Task: estimate the r2SCAN meta-GGA result for the (10-10) Sc3CuGa2 surface [P-3m1].
Answer: workfunction 3.54 eV